Simulation summary

Compound, Space group, Case, Functional, Remark, Result
trigonal SbPbPO6, No. 149, -, optB86b-vdW, -, directionally averaged hole effective mass (harmonic mean) 0.690 m₀
Sb2Se2Te, -, "ultrathin sheet, uniaxially strained in-plane by +1.5%, normal to a shortest lattice vector", r2SCAN, -, directionally averaged hole effective mass (harmonic mean) 0.669 m₀; strain-induced change in total energy 1.247 meV/atom; uniaxial stress (tension positive) 0.926 N/m
tetragonal SnGeO2, No. 99, -, rev-vdW-DF2, -, directionally averaged hole effective mass (harmonic mean) 1.060 m₀
trigonal W2Mo2SSe7, No. 156, (0001)-plane biaxial strain: -1.6%, PBE+D3(BJ), -, directionally averaged hole effective mass (harmonic mean) 1.269 m₀; strain-induced change in total energy 7.762 meV/atom; ⟨σ_∥⟩ (tension positive) -3.988 GPa
β-zirconium nitride chloride, -, (0001)-plane biaxial strain: -4.5%, r²SCAN+D3(BJ), -, directionally averaged hole effective mass (harmonic mean) 0.779 m₀; strain-induced change in total energy 62.45 meV/atom; ⟨σ_∥⟩ (tension positive) -13.71 GPa
cubic CsRbBiTlCl6, No. 216, -, PBEsol, -, directionally averaged hole effective mass (harmonic mean) 0.166 m₀
tetragonal Pb2SSe, No. 129, (001)-plane biaxial strain: -1.5%, r2SCAN, -, directionally averaged hole effective mass (harmonic mean) 0.136 m₀; strain-induced change in total energy 6.234 meV/atom; ⟨σ_∥⟩ (tension positive) -2.414 GPa
Al2BN3, P3m1, at 8 GPa, PBE, -, directionally averaged hole effective mass (harmonic mean) 0.863 m₀
La3YO6, Pm, "-1.5% biaxial strain in the (001) plane, other dimensions held", r2SCAN, doubtful, directionally averaged hole effective mass (harmonic mean) 1.603 m₀
MgSn2O5, Cmcm, -, LAK, doubtful, directionally averaged hole effective mass (harmonic mean) 1.529 m₀
rhombohedral SiGe, No. 166, +0.5% [0001] uniaxial strain, LDA, doubtful: the gap is so narrow that the bands may be inverted, directionally averaged hole effective mass (harmonic mean) 0.147 m₀
triclinic SnSiGe2O8, No. 2, (001)-plane biaxial strain: +1%, PBE, -, directionally averaged hole effective mass (harmonic mean) 1.437 m₀; strain-induced change in total energy 2.072 meV/atom; ⟨σ_∥⟩ (tension positive) 3.523 GPa
monoclinic ScLuAl2S6, No. 14, -, PBEsol, -, directionally averaged hole effective mass (harmonic mean) 0.560 m₀
titanium dibromide (TiBr2), -, "ultrathin sheet, +2.4% uniaxial strain along the shortest lattice vector, other dimensions fixed", r2SCAN, doubtful: the gap is so narrow that the bands may be inverted, directionally averaged hole effective mass (harmonic mean) 2.429 m₀
rhombohedral NaBiHf2O6, No. 146, in the NaBiTi2O6 lattice, r2SCAN, doubtful, directionally averaged hole effective mass (harmonic mean) 2.153 m₀
scheelite-type hafnium germanate, -, (001)-plane biaxial strain: -3%, rev-vdW-DF2, -, directionally averaged hole effective mass (harmonic mean) 1.423 m₀